{"formula": "MnNiPt3", "sg": "Cmcm", "xc": "DFT-r2SCAN", "partial DOS of Mn 3d states at EF per eV and Mn atom": 0.27, "partial DOS of Ni 3d states at EF per eV and Ni atom": 0.93, "partial DOS of Pt 5d states at EF per eV and Pt atom": 0.54}
{"formula": "MgIrTaO6", "sg": "P42nm", "xc": "DFT-HSE06", "largest sphere-integrated Ir moment magnitude [μ_B]": 0.87, "largest sphere-integrated O moment magnitude [μ_B]": 0.14}
{"formula": "Ag2Au9Zn", "sg": "P4/mmm", "xc": "DFT-r2SCAN", "enthalpy of formation [eV/atom]": -0.1}
{"formula": "monoclinic Na2NpSe3", "sg": "C2/m, No. 12", "xc": "r2SCAN+rVV10", "avg. Bader charge (Na) [e]": 0.86, "avg. Bader charge (Np) [e]": 1.92, "avg. Bader charge (Se) [e]": -1.21}
{"formula": "rhombohedral F12Fr2KV3", "sg": "R-3, No. 148", "xc": "r2SCAN+U", "me* (DOS) [m_e]": 26, "conduction band effective density of states Nc at 300 K [cm⁻³]": 3.2e+21, "energy separation to the next conduction band of the same spin [eV]": 0.00, "opposite-spin CB edge relative to the overall CB minimum [eV]": 1.22, "valence-band density-of-states effective mass [m_e]": 32, "valence band effective density of states Nv at 300 K [cm⁻³]": 4.4e+21}
{"formula": "Pt2AuGa4", "sg": "C2/m", "xc": "DFT-r2SCAN", "elastic modulus c44 [GPa]": 45.9, "elastic modulus c55 [GPa]": 47.4, "elastic modulus c66 [GPa]": 6.5, "elastic modulus c15 [GPa]": -4.9, "elastic modulus c25 [GPa]": 5.6, "elastic modulus c35 [GPa]": 0.2}
{"formula": "Mg4Pd5Pt4", "sg": "I4/m", "xc": "DFT-r2SCAN", "cell volume per atom [Å³/atom]": 15}
{"formula": "RbLiBr2", "sg": "Cmcm", "xc": "r2SCAN+rVV10", "avg. Bader charge (Rb) [e]": 0.85, "avg. Bader charge (Li) [e]": 0.90, "avg. Bader charge (Br) [e]": -0.87}
{"formula": "tetragonal Al2CuNi", "sg": "P4/mmm, No. 123", "xc": "DFT-r2SCAN", "modulus of rigidity [GPa]": 77.8, "elastic modulus (E) [GPa]": 200, "Poisson's ratio": 0.29, "crystal density [g/cm3]": 5.96, "bulk modulus −V(∂P/∂V) [GPa]": 157, "universal anisotropy index A^U": 1.9}
{"formula": "L12 Pt3Zr", "xc": "DFT-r2SCAN", "unscreened Drude plasma energy [eV]": 2.35, "ħω of the lowest plasmon [eV]": 12.85, "interband threshold energy Eib [eV]": 0.63, "solar energy absorption of an opaque layer [%]": 43, "luminous transmittance of a 10 nm thick film [%]": 13, "absorptive part ε2 of the interband dielectric function averaged from 800 to 2500 nm": 12}
{"formula": "tetragonal AgSn3Sr2Zn4", "sg": "P-4m2, No. 115", "xc": "DFT-r2SCAN", "interband ε2 at 3 eV": 17, "interband ε2 at 5 eV": 5.4}
{"formula": "rhombohedral Cl8CsGa2Tl", "sg": "R-3, No. 148", "xc": "r2SCAN+rVV10", "basal-plane hole effective mass [m_e]": 3.0, "c-axis hole effective mass [m_e]": 35}
{"formula": "hexagonal AlAuPdZr", "sg": "P63mc, No. 186", "xc": "DFT-r2SCAN", "L*": 74, "CIELAB red-green coordinate a*": -3, "CIE 1976 b* coordinate": -5, "colour coordinate C* (CIELAB)": 6}
{"formula": "orthorhombic Sc2Zn2Zr", "sg": "Cmcm, No. 63", "xc": "DFT-r2SCAN", "bulk modulus [GPa]": 84}
{"formula": "orthorhombic Ga16La2Pt9", "sg": "Immm, No. 71", "xc": "DFT-r2SCAN", "density of states at the Fermi level with spin-orbit coupling [per eV per atom]": 0.32}
{"formula": "monoclinic MoN4Sc3", "sg": "P2/c, No. 13", "xc": "DFT-r2SCAN", "calculated band gap Eg [eV]": 0.5}